Calculated properties

LAK on r2SCAN geometries run on amorphous InGaZnO4 quenched at 270 K/ps, Zn atom (bonded to 4 O at 1.87 to 2.12 Å), quenched, defect-free, sample ID 5 (remark: such values missed their lab check; a learned potential made the glass) finished: quadrupole coupling C_Q of ⁶⁷Zn = 31.1 MHz
DFT-r2SCAN run on a-In–Ga–Zn–O with cation ratio In:Ga:Zn = 5:1:6, Zn atom (bonded to 5 O at 2.02 to 2.24 Å), quenched, defect-free, sample ID 2 (remark: such values missed their lab check; a learned potential made the glass) finished: quadrupole coupling C_Q of ⁶⁷Zn = 17.1 MHz, field-gradient asymmetry η = 0.41